LiAmF<sub>4</sub> (space group #88); HSE06; calculated bandgap 3.90 eV
MgIr<sub>2</sub>Si<sub>2</sub> (space group #139); r²SCAN; calculated bandgap 0.00 eV
K2Y2HfSe6 (space group C2/m); HSE06; calculated bandgap 2.37 eV
Ba2ZnCl6 (space group P21/c); HSE06; calculated bandgap 6.07 eV